{"formula": "Ag2SnS2Se", "sg": "Cmc2_1", "xc": "DFT (LDA)", "remark": "doubtful: it includes the strain energy of another functional's geometry", "enthalpy of formation [eV atom⁻¹]": -0.22}
{"formula": "Nb10PtAu", "sg": "P-1", "xc": "DFT (r2SCAN)", "enthalpy of formation [eV atom⁻¹]": -0.17}
{"formula": "VInO3", "sg": "R3c", "xc": "hybrid DFT (HSE06)", "remark": "doubtful: it includes the strain energy of another functional's geometry", "enthalpy of formation [eV atom⁻¹]": -2.20}
{"formula": "Hf2TaTe6", "sg": "C2/m", "xc": "r2SCAN+D3(BJ)", "enthalpy of formation [eV atom⁻¹]": -0.75}
{"formula": "Mn4Al3", "sg": "I4/mmm", "xc": "PET-OMat-S (machine-learned potential)", "enthalpy of formation [eV atom⁻¹]": -0.24}
{"formula": "CsRb3TeSSe4", "sg": "Cm", "xc": "hybrid DFT (HSE06)", "enthalpy of formation [eV atom⁻¹]": -0.89}
{"formula": "ordered Zn1.5Hg0.5GeTe4", "sg": "C2", "xc": "DFT-PBEsol", "enthalpy of formation [eV atom⁻¹]": -0.19}
{"formula": "Sr2Pd2Ga", "sg": "Immm", "xc": "DFT-PBEsol", "enthalpy of formation [eV atom⁻¹]": -0.65}
{"formula": "La2Zn2AsSbO2", "sg": "P4mm", "xc": "SevenNet-0 (machine-learned potential)", "enthalpy of formation [eV atom⁻¹]": -1.84}
{"formula": "ZrCoGe", "sg": "P4/nmm", "xc": "PET-OMat-S (machine-learned potential)", "enthalpy of formation [eV atom⁻¹]": -0.69}
{"formula": "ordered Cs0.5Rb0.25K0.25CdSb0.5As0.5", "sg": "P1", "xc": "DFT (r2SCAN)", "enthalpy of formation [eV atom⁻¹]": -0.52}
{"formula": "Ag3In", "sg": "I4/mmm", "xc": "optB88-vdW", "remark": "doubtful: it includes the strain energy of another functional's geometry", "enthalpy of formation [eV atom⁻¹]": 0.01}
{"formula": "TiCuGeSi", "sg": "P4/nmm", "xc": "BEEF-vdW", "remark": "doubtful: it includes the strain energy of another functional's geometry", "enthalpy of formation [eV atom⁻¹]": -0.34}
{"formula": "Hf4Zr2GaBi2", "sg": "Amm2", "xc": "MS1", "remark": "doubtful: the cell isn't fully relaxed", "enthalpy of formation [eV atom⁻¹]": -0.44}
{"formula": "HfSn2S2Te3Se", "sg": "P1", "xc": "DFT-PBEsol", "remark": "doubtful: it includes the strain energy of another functional's geometry", "enthalpy of formation [eV atom⁻¹]": -0.48}
{"formula": "Nb2WSiGe5", "sg": "C2", "xc": "PET-OMAD-S (machine-learned potential)", "enthalpy of formation [eV atom⁻¹]": -0.33}
{"formula": "Ta3In", "sg": "P4/mmm", "xc": "PET-OMat-S (machine-learned potential)", "enthalpy of formation [eV atom⁻¹]": 0.06}
{"formula": "Cu2AgTaSSe3", "sg": "Cm", "xc": "BEEF-vdW", "enthalpy of formation [eV atom⁻¹]": -0.51}
{"formula": "Ti5VPd3", "sg": "Fmm2", "xc": "MACE-MPA-0 (machine-learned potential)", "enthalpy of formation [eV atom⁻¹]": -0.37}
{"formula": "PbCdHg2Se4", "sg": "I-42m", "xc": "DFT (LDA)", "remark": "doubtful: it includes the strain energy of another functional's geometry", "enthalpy of formation [eV atom⁻¹]": -0.25}
{"formula": "Cd3Hg3S4Se2", "sg": "P1", "xc": "DFT (r2SCAN)", "enthalpy of formation [eV atom⁻¹]": -0.49}
{"formula": "In4Al3P5Sb2", "sg": "Cm", "xc": "PET-OMat-S (machine-learned potential)", "enthalpy of formation [eV atom⁻¹]": -0.27}
{"formula": "Bi3InSe6", "sg": "Cmc2_1", "xc": "PET-OMat-S+D3(BJ) (machine-learned potential)", "enthalpy of formation [eV atom⁻¹]": -0.35}
{"formula": "ordered PbS0.2Se0.6Te0.2", "sg": "I4mm", "xc": "DFT (r2SCAN)", "enthalpy of formation [eV atom⁻¹]": -0.62}
{"formula": "BaPbAl4S8", "sg": "P422", "xc": "mBEEF", "remark": "doubtful: it includes the strain energy of another functional's geometry", "enthalpy of formation [eV atom⁻¹]": -1.41}
{"formula": "ordered Ba0.25Sr0.75CdSbBr", "sg": "Pm", "xc": "PET-MAD-S 1.6 (machine-learned potential)", "enthalpy of formation [eV atom⁻¹]": -1.37}
{"formula": "ordered Mg0.5Hg0.25Zn0.25S", "sg": "I-42m", "xc": "SOGGA", "enthalpy of formation [eV atom⁻¹]": -0.90}
{"formula": "LaPtInGa2", "sg": "P4/nmm", "xc": "optB86b-vdW", "remark": "doubtful: it includes the strain energy of another functional's geometry", "enthalpy of formation [eV atom⁻¹]": -0.78}
{"formula": "IrSnS4", "sg": "C2/m", "case": "freestanding sheet, 1 layer thick", "xc": "DFT (LDA)", "remark": "doubtful: it includes the strain energy of another functional's geometry", "enthalpy of formation [eV atom⁻¹]": -0.42}
{"formula": "ordered La4As2.5P0.5", "sg": "I-4", "xc": "DFT (r2SCAN)", "enthalpy of formation [eV atom⁻¹]": -1.54}
{"formula": "MgHg2ZnSe4", "sg": "I-42m", "xc": "AM05", "enthalpy of formation [eV atom⁻¹]": -0.59}
{"formula": "Nb8SnAu3C4", "sg": "Imm2", "xc": "PET-OMat-S (machine-learned potential)", "enthalpy of formation [eV atom⁻¹]": -0.45}